Calculated properties

crystal	space group	case	theory	result
monoclinic Bi₄La₂O₉	C2	-	HSE06	calculated direct band gap 2.56 eV; calculated Eg (with SOC) 2.39 eV
tetragonal Al₁₄AuPt₃Ti₂	I4/mmm	-	r2SCAN	heat of formation -0.68 eV atom⁻¹
cubic ZnWO₄ (zinc tungstate)	P4̄3m	(1 1 0) facet	r2SCAN	ionisation energy 8.70 eV
orthorhombic Pt₃Sb₂	Ibam	-	r2SCAN	crystal density 14.25 g/cm³; energy above the convex hull of competing phases 8 meV per atom; E_coh per atom 4.81 eV atom⁻¹; DOS(EF) 0.25 per eV per atom
monoclinic VGdAs₃₀Te₁₆Se₃₂	Cm	-	r2SCAN+rVV10	volume 26.0 Å³ per atom
monoclinic Pd₁₆B₃(1 1 1̄) surface	C2/c	-	r2SCAN	work function φ 4.85 eV
CuSiAsS	R3m	interstitial H	r2SCAN, against HSE06's band edges	defect donor level below the conduction band edge 0.56 eV; acceptor CTL w.r.t. VBM 0.44 eV; min(ET − EV, EC − ET) for the deepest defect level 0.44 eV; ΔE_form(H_i, q = +1) at the VBM 1.43 eV
tetragonal Pt₆Ni₃Co₂(1011) surface	I4/mmm	-	PET-MAD	non-dissociative H₂O adsorption energy for structures optimised and evaluated with a machine-learning interatomic potential -0.70 eV
Co2Pt6B	Fm-3m	(111) surface	r2SCAN	work function φ 5.44 eV
W6OBr3Cl7	R32	-	r2SCAN+rVV10	bulk modulus 15 GPa
hexagonal NbYN₂	P6₃/mmc	-	HSEsol	calculated direct band gap 0.69 eV; calculated Eg (with SOC) 0.16 eV; crystal density 7.41 g/cm³; energy above the convex hull of competing phases -19 meV per atom
orthorhombic Ga₃CsTe₄	Pbam	-	r2SCAN+rVV10	net spin moment 0.00 Bohr magnetons per atom
rhombohedral AgLuS₂	R3̄m	P_S center	r2SCAN, against HSE06's band edges	acceptor CTL w.r.t. VBM 1.08 eV; min(ET − EV, EC − ET) for the deepest defect level 1.08 eV; acceptor PL peak energy 1.49 eV; defect capture barrier Eb (classical) 1.36 eV
cubic ordered Hg₀.₅Zn₀.₅In₂Se₄	F4̄3m	-	r2SCAN+rVV10	bulk modulus 65 GPa
half-Heusler IrTiSb	F4̄3m	-	r2SCAN+rVV10	bulk modulus 177 GPa
NaB3C2N2	Pm	-	r2SCAN+rVV10	crystal density 2.02 g/cm³; energy above the convex hull of competing phases 26 meV per atom; E_coh per atom 6.39 eV atom⁻¹
cubic Sr₅Ba₄B₆N₁₂	P4̄3m	-	r2SCAN	bulk modulus 71 GPa
monoclinic TiS₃ (titanium trisulfide)	P2₁/m	-	r2SCAN+D3	bulk modulus 45 GPa
tetragonal Co₄GdCsSi₄(0 0 1) surface	P4/mmm	-	r2SCAN	surface energy σ 0.36 J/m2
orthorhombic In₃Au₇Pd₈	Cmmm	-	r2SCAN+rVV10	net spin moment 0.00 Bohr magnetons per atom
monoclinic SnBeZnSiN₄	Pc	B_Si center	r2SCAN, against HSE06's band edges	defect donor level below the conduction band edge 2.55 eV; acceptor CTL w.r.t. VBM 1.07 eV; min(ET − EV, EC − ET) for the deepest defect level 1.07 eV
tetragonal Sn₂Co₃Zr₂	P4̄m2	-	r2SCAN	heat of formation -0.40 eV atom⁻¹
Li2GaAl3O4N2	Pmc21	-	r2SCAN+rVV10	net spin moment 0.00 Bohr magnetons per atom
trigonal Al₆Pt₃Ni	P3̄m1	-	r2SCAN	volume 15.4 Å³ per atom
rhombohedral ScGe₄Te₂	R3̄m	-	r2SCAN	bulk modulus 51 GPa
hexagonal Hf₃GeB₄(0001) surface	P6̄m2	-	r2SCAN	surface energy σ 2.38 J/m2
monoclinic CsAsSe₂	P2₁/c	-	r2SCAN	net spin moment 0.00 Bohr magnetons per atom
orthorhombic Mn₂EuAsN	Cmcm	-	r2SCAN	volume 16.3 Å³ per atom
rhombohedral ThY₂RbSb₂Te₂	R3̄m	-	r2SCAN+rVV10	net spin moment 0.00 Bohr magnetons per atom
tetragonal Co₅Mn₂Si₁₂	P4/mmm	-	r2SCAN	bulk modulus 179 GPa
hexagonal Mo₃N₂(101̄3) surface	P6₃/mmc	-	r2SCAN	surface energy σ 2.79 J/m2
MgSc6C2O6	Fmmm	-	r2SCAN	bulk modulus 161 GPa